Within PBEsol on HSE06 geometries, vanadium incorporated on the hafnium sublattice in m-HfO2 (charge +2, spin 1/2, about C1 symmetry, nucleus: O with 3 Hf at 2.14 to 2.20 Å and 1 O at 2.44 Å, with the most spin) (remark: a lower, rearranged state exists) is found to have an isotropic ¹⁷O HFCC of -23.8 MHz, an axial component of the ¹⁷O hyperfine tensor, (A∥ − A_iso)/2 of -82.6 MHz, a ¹⁷O nuclear quadrupole coupling e²Qq/h of -7.50 MHz and a local spin population from Voronoi analysis of 0.535 electrons.

Osmium incorporated on the aluminum sublattice (Os_Al) in alpha-Al2O3 (R-3c, No. 167) (charge 0, spin 1/2, about C3 symmetry, nucleus: O with 4 Al at 1.84 to 1.99 Å, 4.39 Å from the atom with the most spin, mean of 3 alike) was studied in r2SCAN on HSE06 geometries (remark: in a test radical the isotropic part was over 25% off the all-electron value), where its isotropic ¹⁷O HFCC equals -1.83 MHz and its axial component of the ¹⁷O hyperfine tensor, (A∥ − A_iso)/2 equals -0.41 MHz.

Mn on Zr's site in monoclinic ZrO2 (P21/c) (charge -2, spin 5/2, about C1 symmetry, nucleus: O with 3 Zr at 2.11 to 2.20 Å and 1 Mn at 2.23 Å, 2.23 Å from the atom with the most spin, mean of 2 alike) was studied in DD-PBE0 on HSE06 geometries, where its isotropic ¹⁷O HFCC equals -6.04 MHz, its axial component of the ¹⁷O hyperfine tensor, (A∥ − A_iso)/2 equals -0.92 MHz, its ¹⁷O nuclear quadrupole coupling e²Qq/h equals -0.67 MHz and its local spin population from Voronoi analysis equals 0.036 electrons.